First-principles data

Task: estimate the PBEsol result for MgZn3S3Te (P3m1).
Answer: elastic Debye temperature 292.8 K

Q: What does r2SCAN give for In3BP3As (#38)?
A: The density is 4.819 g/cm³, the mean distance to the nearest neighbour is 2.283 Å, the lattice constant a is 3.995 Å, the lattice constant b is 7.931 Å, the lattice constant c is 11.38 Å and the mean distance from the B site to its 4 nearest neighbours is 2.189 Å.

Q: What does HSE06 give for CsNaTe (P-6m2)?
A: The elastic Debye temperature is 136.0 K.

Q: What does LDA give for Ti2ZrVGe2 (P-4m2) (-1.5% biaxial strain in the (001) plane)?
A: The volume is 15.5 Å³ per atom.

Q: What does r2SCAN+D3(BJ) give for MgCd2Te3 (Cmc21) (-2.25% uniaxial strain along [001], other dimensions held)?
A: The calculated band gap is 2.00 eV.

Q: What does HSE06 give for Cu4NiAl (#123)?
A: The volume is 12.1 Å³ per atom.

Task: estimate the LDA (VWN) result for AlPt2Co2 (#12).
Answer: density of states within about 0.2 eV of the Fermi level 0.977 states/eV per atom, spin polarisation near the Fermi level -49.18 % and largest spin moment on one atom 1.438 μB

Task: estimate the optB86b-vdW result for WMoTi4C4 (#6).
Answer: calculated band gap 0.00 eV